DFT results

Within hybrid DFT (HSE06), Pr2Ti2O5S2 (space group I4/mmm) (remark: 4f levels left out) is found to have a calculated minimum direct energy gap of 2.05 eV.
Within hybrid DFT (HSE06), La3Mg2TaO9 (space group P21/c) is found to have a calculated minimum direct energy gap of 5.35 eV, a calculated E_gap with SO coupling of 5.28 eV and a calculated direct gap E_g,dir with spin-orbit coupling included of 5.32 eV. Measurements on LaMg0.6667Ta0.3333O3 (alloy, perovskite) find an optical gap of 4.6 eV (powder, diffuse reflectance).
WO(PO4) (space group C2/c) was studied in hybrid DFT (HSE06), where its calculated minimum direct energy gap equals 1.18 eV.
Cs2RbCd2F7 (space group I4/mmm) was studied in hybrid DFT (HSE06), where its calculated minimum direct energy gap equals 6.83 eV and its calculated E_gap with SO coupling equals 5.70 eV.